{"formula": "Ga3CrO6", "sg": "Amm2", "xc": "r2SCAN+U", "net moment [μB/atom]": 0.00}
{"formula": "Ti2W2AlC3", "sg": "R-3m", "xc": "r²SCAN", "density [g/cm³]": 9.43, "energy above competing phases [meV/atom]": 17, "cohesive energy [eV/atom]": 7.04, "states at Fermi level [per eV per atom]": 0.39}
{"formula": "ThSi", "sg": "Cmcm", "case": "(001) surface", "xc": "r²SCAN", "work function [eV]": 2.85}
{"formula": "LaInSb", "sg": "P4/nmm", "case": "non-spin-polarized", "xc": "r2SCAN+rVV10", "volume [Å³/atom]": 32.1}
{"formula": "orthorhombic ZnSnN2", "sg": "Pna21", "xc": "r²SCAN", "volume [Å³/atom]": 13.5}
{"formula": "InTa6C3Se6", "sg": "P-31m", "xc": "r²SCAN", "net moment [μB/atom]": 0.00}
{"formula": "NaLiNb2Te4", "sg": "Pnnm", "xc": "HSE", "calculated least direct gap [eV]": 1.00, "calculated band gap with spin-orbit coupling [eV]": 0.86}
{"formula": "Pr2TeSe2", "sg": "Pnma", "xc": "r²SCAN", "shear modulus [GPa]": 33, "Young's modulus [GPa]": 83}
{"formula": "CaCuAu", "sg": "Pnma", "xc": "r²SCAN", "net moment [μB/atom]": 0.00}
{"formula": "Cs2Na2SnSi11As10P2", "sg": "Pm", "xc": "r²SCAN", "density [g/cm³]": 3.29, "energy above competing phases [meV/atom]": 23, "cohesive energy [eV/atom]": 3.64}
{"formula": "Na5Y4Si4O17", "sg": "I-4", "xc": "r²SCAN", "density [g/cm³]": 3.92, "energy above competing phases [meV/atom]": 17, "cohesive energy [eV/atom]": 6.03}
{"formula": "NaLiMgSiTe4", "sg": "Pc", "case": "start: r²SCAN", "xc": "GW (G0W0@r2SCAN)", "calculated band gap [eV]": 3.39}
{"formula": "Ni3Pt2Ga10", "sg": "I4/mmm", "xc": "r²SCAN", "energy of formation [eV/atom]": -0.45}
{"formula": "BiVWO7", "sg": "P-1", "xc": "r2SCAN+rVV10", "shear modulus [GPa]": 48, "Young's modulus [GPa]": 118}
{"formula": "TiAs2O5", "sg": "Pbcn", "xc": "HSE", "net moment [μB/atom]": 0.00}
{"formula": "BSe", "sg": "C2/m", "xc": "HSE", "calculated least direct gap [eV]": 3.58, "calculated band gap with spin-orbit coupling [eV]": 3.34, "density [g/cm³]": 3.85, "energy above competing phases [meV/atom]": -49}